At the HSE06 (partly with r2SCAN force constants) + T-matrix and Boltzmann transport level, a substitutional calcium impurity at the silicon site (Ca<sub>Si</sub>) in 3C-silicon carbide (q = -1, 1 unpaired spin, defect density 1e20 cm⁻³, without phonon-carrier scattering) (remark: the same calculation in r2SCAN missed its lab check on dopants that give free carriers; the defect's scattering is probably a little low; leaves out scattering by the defect's spin or reorientation; may not be converged in the phonon mesh; from a small supercell, whose images affect the defect strongly) shows a lattice thermal conductivity at 300 K (with only the defect's force-constant change) of 233 W/(m K).